HSE06 gives a silicon–carbon defect pair (SiHf–CO) in monoclinic HfO2 (at the O site with 4 Hf neighbors (average distance 2.20 Å), spin moment 0 μB in the 0 charge state and 1 μB in the -1 charge state) (remark: it has rearranged away from the named sites; one charge is never the lowest (negative U)) a (0/−) CTL above the VBM of 3.36 eV and a (0/−) CTL below the CBM of 2.36 eV. HSE06 gives Sc on Ga's site next to interstitial N in wurtzite GaN (P63mc) (charge +2, spin 1/2, about Cs symmetry, nucleus: Sc with 6 N at 2.02 to 2.40 Å, part of the defect, 2.36 Å from the atom with the most spin) (remark: transition-metal guests' couplings missed their lab check) an isotropic component of the ⁴⁵Sc hyperfine interaction of -15.3 MHz and an anisotropic hyperfine constant b of ⁴⁵Sc (A∥ = a + 2b) of 1.35 MHz. r2SCAN+rVV10 predicts that the reaction TiCl4 → TiCl3* + Cl* (dissociative adsorption) on unpassivated InP(110) surface (1.47 nm² simulation cell) has a R(Ti-P) in the transition-state geometry, new bond of 2.36 Å, a R(Cl-In) in the transition-state geometry, new bond of 2.43 Å, a R(Ti-Cl) in the transition-state geometry, bond broken of 3.20 Å and a lower bound on the imaginary frequency of the transition state of 71 cm^-1. optB88-vdW on rev-vdW-DF2 geometries predicts that an ordered monolayer of the amine C8H19N (R-NH2 → RNH2*, R = octyl) on adsorbate-free β-phase Mo2N(001) (surface density 5.54 molecules per nm², 1 in each cell) (remark: this kind of calculation missed its lab check; r2SCAN+rVV10's magnetism here may be an artefact; such changes were mostly too negative; noisy by about 0.05 eV; its size may be too small, as electrons can leak through the layer) has a ΔΦ of -2.52 eV. r²SCAN predicts that an O atom (bonded to 1 In and 3 Zn; 2.71 Å from the defect) at an O vacancy with one H 2.2 Å away (charge -1; as H on metal; the missing O was bonded to 1 Ga and 2 Zn; the metals nearest to the vacant site are Zn at 1.6 Å, Ga at 1.7 Å, Zn at 1.7 Å, Zn at 2.7 Å and Zn at 3.3 Å) in InGaZnO4 in the amorphous state (remark: such values missed their lab check; a learned potential made the glass; it may ionize in a larger cell; metals trap two of the electrons, and in HSE06 such forms are almost never as stable as charge +1; the sign means little, as η is near 1) has a nuclear quadrupole coupling constant C_Q of ¹⁷O of 1.93 MHz and an electric field gradient asymmetry parameter of 0.97. r²SCAN gives hexagonal WC (P-6m2, hexagonal) (WC structure, (0001) biaxial tension, equal in-plane strains, zero out-of-plane normal stress) (remark: not checked against measurements; in r2SCAN an instability sets in before the peak) an ideal biaxial tensile strength σ_id (first peak in true stress) of 72.6 GPa, a biaxial engineering strain at peak stress of 18 % and an ideal biaxial strength normalised to the biaxial modulus (σ_max/M) of 0.079. r2SCAN+rVV10//rev-vdW-DF2 gives the reaction Ru(EtCp)2(g) + 1/2 [Al(N(CH3)2)3]2(g) → RuAl(s) + 2 cyclo[C(CHCH3)CHCHCHCH](g) + 3 CH3NCH2(g) + 5/2 H2(g) (remark: this method missed its lab check, putting depositions too far uphill) an E_elec(products) − E_elec(reactants) of 7.24 eV, a free energy change of the reaction at 200 °C, 1 bar of each gas of 1.76 eV, a free energy change of the reaction at 300 °C, 1 bar of each gas of 0.80 eV and a free energy change of the reaction at 400 °C, 1 bar of each gas of -0.16 eV. r2SCAN with HSE06 band edges predicts that niobium on the aluminum site (NbAl) in cubic ordered In0.25Al0.75P (P-43m, cubic) (ordered alloy) (remark: such peaks were too low in GaN) has a vertical emission energy for radiative electron capture by the +1 state of 1.15 eV. DD-r2SCAN gives Ge on Y's site next to Si on Y's site in cubic Y2O3 (Ia-3) (in its lowest form at each charge) (remark: not checked against measurements) a lowest principal elastic dipole moment at charge 0 (positive sign: defect expands the lattice) of -13.6 eV, a second-largest principal component of the elastic dipole tensor for charge state 0 (positive if the defect expands the lattice) of -6.9 eV and an elastic dipole tensor, max. principal value (q = 0, > 0 for expansion) of -6.1 eV. RPBE//r2SCAN+rVV10 predicts that the reaction O-H* + AlMe3 → O-AlMe2* + CH4 (first ligand exchange) on Si(111), with one OH on each top Si atom (computational cell spanning 1.15 nm^2) (remark: not checked against measurements) has a binding energy of the reactant to the surface (negative if bound) of 0.01 eV, an E_rxn (non-interacting reactants to non-interacting products) of -1.58 eV, a reaction energy at the best site found, after byproduct desorption and relative to the separated reactants of -1.61 eV and an energy change on going from infinitely separated reactants to surface-bound products, before any desorb of -1.31 eV. TASK on r2SCAN geometries gives GaP (F-43m) with Zn on 6.25% of the Ga sites (1.5×10²¹ cm⁻³) (periodic array of neutral dopants, at the undoped r2SCAN lattice, no spin-orbit coupling) (remark: the same calculation in HSE06 missed its lab check) a m*_opt (holes) of 0.468 m_e and an unscreened plasma frequency of 2.13 eV. HSE06 predicts that interstitial H near the interface of HfO2/SiO2 on Si0.75Ge0.25(001) strained to Si (0.0 Å into the Si0.75Ge0.25 from interface 1, the upper (001) face of Si0.75Ge0.25 against SiO2, bonded to 1 Ge + 1 Si at charge +1, bonded to 1 Si at charge -1) (remark: one site in one model; this method missed its lab check) has a +1/0 trap level above the Si0.75Ge0.25 valence band edge of 0.50 eV, a conduction band minimum of Si0.75Ge0.25 minus the (+1/0) charge transition level of 0.41 eV, an ε(+1/0) − E_VBM, a-SiO2 of 4.72 eV, a (+1/0) charge transition level below the CBM of amorphous SiO2 of 2.75 eV, an ε(+1/0) − E_VBM, a-HfO2 of 3.96 eV and a (+1/0) charge transition level below the CBM of amorphous HfO2 of 1.60 eV. r2SCAN on r2SCAN+rVV10 geometries predicts that a C atom (in C4H10AlO; bonded to 3 H and Al) of the adsorbed product of the step O-H* + AlMe2(OiPr) → O-AlMe(OiPr)* + CH4 on hydroxyl-terminated wurtzite ZnO(0001) with bridging OH at a surface density of 5.6 nm⁻² (surface coverage 0.92 nm⁻²) (remark: the slab has an unscreened polarization field; the product may have lower forms) has a ground-state Bader charge of C of -0.67 e, a Bader charge of C with the core hole (hole charge included) of -1.34 e and an adsorbate's uptake of Bader electrons in response to core ionisation (overstates the charge transfer) of 0.14. r²SCAN predicts that a Zn atom (bonded to 5 O at 1.93 to 2.29 Å) in amorphous Ga-Zn mixed oxide with a molar Ga-to-Zn ratio of 1:1 (quenched structure 5, no defects) (remark: such values missed their lab check; a learned potential made the glass; the sign means little, as η is near 1) has a ⁶⁷Zn NMR quadrupolar coupling parameter C_Q of -21.5 MHz and an electric field gradient asymmetry parameter of 0.94. r2SCAN on HSE06 geometries gives P on Si's site next to Y on Hf's site in HfSiO4 (I41/amd) (charge -1, spin 1/2, about C1 symmetry, nucleus: Y with 8 O at 2.22 to 2.41 Å, part of the defect, 3.79 Å from the atom with the most spin) (remark: this charge is never the stable one; the isotropic part lacks core polarization) a ⁸⁹Y Fermi contact coupling a_iso of -0.99 MHz and an A_dip(⁸⁹Y) (A∥ = A_iso + 2A_dip) of -0.10 MHz. binary-encounter-Bethe (BEB) theory on Hartree-Fock orbitals with an ωB97M-V threshold gives gaseous Ti(MeCp)H3 (name: trihydrido(methylcyclopentadienyl)titanium) (remark: not checked against measurements) a peak electron-impact total ionization cross section (TICS) of 17.5 Å² and an electron kinetic energy at the ionisation cross-section peak (E_peak) of 74 eV.